First-principles data

r2SCAN+rVV10, averaged at 300 K gives YCuTe2 in P63mc an average effective mass of holes of 0.48 mₑ.